DFT results

the gas-phase dissociative ionization e⁻ + HfCl2(OMe) → HfCl(OMe) + Cl⁺ + 2 e⁻ was studied in r2SCAN-D4//ωB97X-D3(BJ) (remark: not checked against measurements; the spin-orbit correction may lower a closed shell slightly too much), where its reaction threshold energy from thermochemistry at 0 K equals 18.46 eV.
S substituting for one Si atom at a depth of 0.4 Å in Si-terminated NbSi2(10-12) was studied in BEEF-vdW on rescaled rev-vdW-DF2 geometries (remark: the same calculation in rev-vdW-DF2 missed its lab check on pure metals), where its substitution energy of S for Si (S referenced to gas-phase H2S minus H2, Si to solid Si) equals -1.25 eV and its energy of the impurity at this site relative to the same kind of site 4.1 Å deep (negative means more stable here) equals -1.83 eV.
Within transition-state theory on optB88-vdW//r2SCAN+rVV10, TiCl4 adsorbed on a full inhibitor layer of acetic acid (bound by AcOH → C2H3O2* + ½ H2; 7.6 per nm²) on Ru (0001), bare (1.57 nm² cell, gas at 10 Pa) (remark: not checked against measurements; the adsorbed precursor is ionized, so this holds only at about one per cell; with estimated vibrations) is found to have a log10 θeq of the intact molecule at 250 °C, neglecting reactions of -5.5.
the gas-phase reaction SeHI → Se + HI was studied in transition-state theory on PBE0-D3(BJ) (remark: not checked against measurements; the products need a change of spin), where its decadic logarithm of k∞ in s⁻¹ at a temperature of 200 °C equals -10.9, its decadic logarithm of k∞ in s⁻¹ at a temperature of 300 °C equals -6.7 and its decadic logarithm of k∞ in s⁻¹ at a temperature of 400 °C equals -3.7.
A vacancy of Sn next to interstitial H in rutile SnO2 [P42/mnm] (charge -2, spin 1/2, about C1 symmetry, nucleus: H with 1 O at 0.98 Å, part of the defect, 3.44 Å from the atom with the most spin) was studied in r2SCAN on HSE06 geometries, where its A_iso(¹H) equals 0.01 MHz, its ¹H anisotropic hyperfine constant b (A∥ = a + 2b) equals 1.72 MHz and its spin-up minus spin-down electron count in the atom's Voronoi cell equals 0.000 electrons.
Within r2SCAN-D4//ωB97X-D3(BJ), the reaction C(OH)2(g) → C(OH)(g) + OH(g) (remark: not checked against measurements) is found to have a bond cleavage energy at 0 K of 4.52 eV.
Within PBEsol at r2SCAN's lattice, a complex of a silicon substitutional on yttrium and an aluminum substitutional on yttrium in C-type Y2O3 (charge -1, C1 symmetry) (remark: the structure may be metastable in r2SCAN) is found to have a length of the shortest Si–O bond at the defect center of 1.744 Å and a mean separation of the defect's aluminum atom from 3 neighbouring oxygen atoms of 1.836 Å.
Within ωB97M(2)//PBE0-D3(BJ), the gas-phase reaction GaMe2(OEt) → GaHMe2 + MeCHO (remark: not checked against measurements) is found to have a reaction enthalpy change, ΔH_rxn (298 K) of 133.7 kJ/mol.
Within RPBE on r2SCAN+rVV10 geometries, Ru adatom on a free-standing 1H-MoS2 monolayer with a nearest-neighbour S divacancy in the top layer (remark: the same calculation in r2SCAN+rVV10 missed its lab check) is found to have an Eb at the lowest-energy site, relative to the free atom (positive = bound) of 4.31 eV, an ETS (through-sheet penetration, free atom = 0) of -1.45 eV, a ΔE at the most stable site, relative to an adatom on the defect-free sheet of -2.05 eV and a saddle-point energy for permeation through the sheet, relative to an adatom on the pristine sheet of 0.81 eV.
Within LC-ωPBE-D3(BJ)/SMD//B3LYP-D4 with no outer waters and a literature proton hydration energy, the dissociation of [Fe(OH)(H2O)5]⁺ into [Fe(OH)2(H2O)3], H2O and H⁺ in water (remark: the same calculation in ωB97M-V/SMD missed its lab check; the method's mean absolute error on like measurements is 4.1 log units) is found to have a −log Ka at 25 °C of 11.0.
Within a mean-field microkinetic model on optB88-vdW//rev-vdW-DF2 (worse than guessing on published processes), Rh thermal ALD process CpRh(CO)2/O3 on Rh(111) (doses: 10 Pa for 2 s then 100 Pa for 10 s, with 5 s purges) (remark: this model missed its lab check; the model has no sink for the precursor's carbon, so any that stays limits growth; no growth of Rh, with solid RhO2 favoured; that may be false, as this functional puts deposition too far uphill) is found to have a net Rh GPC at 100 °C of 0.00 atoms/nm².
gaseous BH2N(CH3)2 (10 Pa in 100 Pa of N2) was studied in unimolecular rate theory on r2SCAN-D4//PBE0-D3(BJ) (remark: the same calculation in ωB97M-V missed its lab check on main-group rates; faster routes may be missing), where its lg(k_upper / s⁻¹) at 100 °C, one-step unimolecular decomposition, sum over channels equals -25.6, its lg(k_upper / s⁻¹) at 200 °C, one-step unimolecular decomposition, sum over channels equals -16.0, its lg(k_upper / s⁻¹) at 300 °C, one-step unimolecular decomposition, sum over channels equals -9.7, its lg(k_upper / s⁻¹) at 400 °C, one-step unimolecular decomposition, sum over channels equals -5.5 and its conservative (lower-bound) decomposition temperature, total one-step unimolecular rate of 0.01 s⁻¹ equals 525 °C.
the reaction of NH2OH with Ge(OH)2(GeH3)2 in water to give Ge(OH)2(GeH3)(ONH2) and GeH4 (undissociated molecules at 1 mol/L in pure water, no explicit solvent) was studied in LC-ωPBE-D3(BJ)/SMD//B3LYP-D4 (remark: checked against only a few measurements), where its ΔG_rxn at 25 °C equals -12.1 kJ/mol.
Within RPBE//rev-vdW-DF2, Ta(NH2)F4* decomposition to TaF4* and NH2* over the N-terminated (10-11) facet of epsilon-TaN (remark: this method puts whole depositions too far uphill) is found to have a ΔrE for separately adsorbed species of -0.56 eV.
An inhibitor layer of benzotriazole (bound by benzotriazole + NH2* → C6H4N3* + NH3) on amorphous Si3N4 film surface with NH2 and NH site densities of 4.3 and 4.3 nm⁻², respectively (1.16 nm² cell) was studied in r2SCAN+rVV10 (remark: this method missed its lab check on layers' densities and losses; one patch of a glass that a learned potential made; the slab has a lower form), where its differential adsorption reaction energy per molecule, 0 → 0.9 molecules/nm² (negative = exothermic) equals -0.50 eV, its differential adsorption reaction energy per molecule, 0.9 → 1.7 molecules/nm² (negative = exothermic) equals -0.43 eV, its differential adsorption reaction energy per molecule, 1.7 → 2.6 molecules/nm² (negative = exothermic) equals -0.21 eV, its differential adsorption reaction energy per molecule, 2.6 → 3.4 molecules/nm² (negative = exothermic) equals -0.02 eV and its differential adsorption reaction energy per molecule, 3.4 → 4.3 molecules/nm² (negative = exothermic) equals 0.42 eV.
Within r2SCAN+rVV10, wurtzite Al0.75Sc0.25N alloyed with Zn and Zr at 8.33% and 8.33% of the cation sites, respectively (stress-free, one quasi-random Al28Sc12Zr4Zn4N48 cell, single domain) (remark: not checked against measurements) is found to have a stiffness tensor element c11 of 296 GPa, a stiffness tensor element c12 of 147 GPa, a stiffness tensor element c13 of 133 GPa, a stiffness tensor element c33 of 206 GPa and a stiffness tensor element c44 of 93 GPa.
Within r2SCAN + harmonic transition-state theory, a regular Si-N bond near the interface of Si3N4 on Si(001) (0.5 Å into the Si from interface 1, total charge 0, reaction: Si-N + H2O → Si-OH + H-N) (remark: one path at one site in one model; only H's modes are counted, with one too many at the saddle; no tunnelling; not checked against measurements) is found to have a reverse H/D kinetic isotope effect at 125 °C of 0.8 and a reverse H/D kinetic isotope effect at 400 °C of 0.8.
Within HSE06 on r2SCAN geometries, a Ga atom (bonded to 4 O; to 5 O without the defect; 3.23 Å from the defect) at an O vacancy (charge +2; the missing O was bonded to 4 In; nearest metals In at 2.0 Å, In at 2.2 Å, In at 2.3 Å, In at 3.0 Å and Ga at 3.2 Å) in a-InGaO (In:Ga = 3:1) (remark: such values missed their lab check; a learned potential made the glass) is found to have a ⁷¹Ga quadrupole coupling C_Q (eQV_zz/h) of -15.2 MHz.
Within scalar-relativistic MP2, a neutral Y atom interacting with a neutral Ta atom in vacuum (lowest electronic state found, head-on collision, by centre-of-mass energy) (remark: not checked against measurements; lacks spin-orbit coupling, which matters here; far from CCSD(T), as second order isn't enough) is found to have a distance of closest approach at 1 eV of 1.852 Å, a distance of closest approach at 3 eV of 1.761 Å, a distance of closest approach at 10 eV of 1.614 Å and a distance of closest approach at 30 eV of 1.422 Å.
Within LAK on r2SCAN geometries, a Ga atom (bonded to 4 O; 2.71 Å from the defect) at interstitial H (charge -1; as H on metal; nearest metals In at 1.8 Å, In at 2.0 Å, Ga at 2.7 Å, Zn at 2.7 Å and Zn at 3.0 Å) in amorphous InGaZnO4 (a-InGaZnO4) (remark: such values missed their lab check; a learned potential made the glass; usually not the lowest form at this charge; includes a lasting rearrangement of the glass; the sign means little, as η is near 1) is found to have a ⁷¹Ga quadrupole coupling C_Q (eQV_zz/h) of 14.5 MHz.
cleavage of hydrogen from surface-bound CH3OH, with CH2OH and H both staying adsorbed, on Mo5Si3(110) terminated by silicon was studied in rev-vdW-DF2, where its carbon-hydrogen distance in the activated complex (bond being broken) equals 1.55 Å, its TS imaginary mode frequency with a frozen slab (absolute value) equals 908 1/cm, its total net Bader charge of the adsorbed species in the TS geometry equals -0.33 e and its ZPE correction to the forward barrier equals -0.16 eV.
The reaction Si-O + H2 → Si-H + H-O of one molecule with one Si-O bond in BPSG (Si28B6P4O75 model, Si:B:P = 14:3:2) (at one 1.62 Å bond picked for a low product, with the attacked Si bonded to 4 O, and the leaving O to 1 B and 1 Si at an angle of 121° to the bond, in the product) was studied in r2SCAN+rVV10 (remark: the glass is a bond-switching model; other bonds change too), where its net Bader charge of the silicon atom under attack equals 3.10 e, its q_Bader(leaving O) equals -1.44 e, its q_Bader(attacking H of the molecule) equals -0.62 e and its q_Bader(transferred H) equals 0.65 e.
Within ωB97M-V//ωB97X-D3(BJ), gas-phase dissociative attachment (e + Ru(CO)3(PF3) → PF3⁻ + Ru(CO)3) (remark: not checked against measurements) is found to have a reaction threshold energy from thermochemistry at 0 K of 2.05 eV.
The reaction O-[C5H13O2Si]* + Hf(OtBu)4 → O-Hf(OtBu)3* + [C5H13O2Si]OtBu* (Hf(OtBu)4 = tetrakis(tert-butoxo)hafnium) at a full inhibitor layer of trimethoxy(propyl)silane (bound by Si(nPr)(OMe)3 + H* → SiC5H13O2* + CH4O; 2.5 per nm²), less one molecule per cell, on OH-terminated amorphous HfO2 (6.7 OH nm⁻²) (1.19 nm² cell) was studied in HSE06-D3(BJ)//r2SCAN+rVV10 (remark: not checked against measurements; an unconfirmed saddle; crowded by its periodic images; one patch of a glass that a learned potential made), where its barrier height measured from the adsorbed state equals 2.01 eV.